Computed values

Task: estimate the r2SCAN+rVV10 result for cubic LaRh4Bi12 [No. 204].
Answer: heat of formation -0.29 eV atom⁻¹

Q: What does DFT (r2SCAN) give for monoclinic BaS2 [No. 15]?
A: The heat of formation is -1.67 eV atom⁻¹.